Calculated properties

With r²SCAN+SOC, we obtain for Pd_Au (site 2 of 5) in Au₁₄ZnIn intermetallic (space group P4/mmm, no. 123) (substituted fraction x = 1/28) a density of electronic states g(E) within roughly 0.4 eV on either side of the Fermi level of 0.319 states/eV per atom. With SG4, we obtain for Ca₂MgZnBi₄ intermetallic (space group I-4m2, no. 119) (remark: doubtful) a density of electronic states g(E) within roughly 0.4 eV on either side of the Fermi level of 0.195 states/eV per atom. Calculations on Si_Ge in zirconium copper germanide ZrCuGe (space group I4/mmm, no. 139) (substituted fraction x = 1/10) with HISS yield a density of electronic states g(E) within roughly 0.4 eV on either side of the Fermi level of 0.233 states/eV per atom. With HSE06, we obtain for HfFe₅ intermetallic (space group F-43m, no. 216) a density of electronic states g(E) within roughly 0.4 eV on either side of the Fermi level of 0.231 states/eV per atom, a spin polarization near E_F of 24.62 % and a maximum local spin moment of 3.146 μ_B. With HSE06, we obtain for Zn_Al (next to 2 Al, 4 B and 8 Fe) in iron aluminum boride Fe₄Al₃B₂ (space group P4/mmm, no. 123) (substituted fraction x = 1/12) a density of electronic states g(E) within roughly 0.4 eV on either side of the Fermi level of 0.216 states/eV per atom. Calculations on neutral Zr_Mg (site 4 of 5) in CaMg₁₄Zr intermetallic (space group P4/mmm, no. 123) (calculated in a cell of 32 atoms) with HSE06 yield a density of electronic states g(E) within roughly 0.4 eV on either side of the Fermi level of 0.490 states/eV per atom. Calculations on neutral Hᵢ in tantalum niobium nitride TaNb₇N₅ (space group Amm2, no. 38) (calculated in a cell of 26 atoms) with optPBE-vdW yield a density of electronic states g(E) within roughly 0.4 eV on either side of the Fermi level of 0.542 states/eV per atom. With LDA, we obtain for the hafnium rhenium telluride Hf₁₃Re₂Te₁₀ (space group P1, no. 1) (dopants close together) a density of electronic states g(E) within roughly 0.4 eV on either side of the Fermi level of 0.482 states/eV per atom. Calculations on neutral V_Sr in SrPt₃Ga₂ intermetallic (space group P6/mmm, no. 191) (calculated in a cell of 36 atoms) with HSE06 yield a density of electronic states g(E) within roughly 0.4 eV on either side of the Fermi level of 0.251 states/eV per atom. With WC, we obtain for Si_Rh in CsCl-type RhIn (space group Pm-3m, no. 221) (substituted fraction x = 1/16) a density of electronic states g(E) within roughly 0.4 eV on either side of the Fermi level of 0.493 states/eV per atom. Calculations on Cd_Mg (next to 4 Mg and 12 Zn) in Mg₃TiZn₈ intermetallic (space group P3m1, no. 156) (substituted fraction x = 1/9) with r2SCAN yield a density of electronic states g(E) within roughly 0.4 eV on either side of the Fermi level of 0.467 states/eV per atom. With PBEsol, we obtain for W_Sn in α-Sn (space group Fd-3m, no. 227) (substituted fraction x = 1/32) (remark: doubtful: a missing or small moment may come from starting with too little spin, or none) a density of electronic states g(E) within roughly 0.4 eV on either side of the Fermi level of 0.268 states/eV per atom. With HSEsol, we obtain for neutral As_Sb (4-fold site) in Sr₂Cu₄AsSb₃ (space group P-4m2, no. 115) (calculated in a cell of 30 atoms) a density of electronic states g(E) within roughly 0.4 eV on either side of the Fermi level of 0.263 states/eV per atom. With vdW-DF-C09, we obtain for a neutral Hg vacancy in Sn2HgS3 (space group I4/mmm) (30-atom cell) a density of electronic states g(E) within roughly 0.4 eV on either side of the Fermi level of 0.246 states/eV per atom. With r²SCAN+rVV10, we obtain for the zirconium platinum germanide ZrPt₇Ge₂ (space group Fmmm, no. 69) a density of electronic states g(E) within roughly 0.4 eV on either side of the Fermi level of 0.260 states/eV per atom. With HSE12, we obtain for Sb_Pt in L12 MnPt₃ (substituted fraction x = 1/24) a density of electronic states g(E) within roughly 0.4 eV on either side of the Fermi level of 0.359 states/eV per atom, a spin polarization near E_F of 3.83 % and a maximum local spin moment of 4.415 μ_B.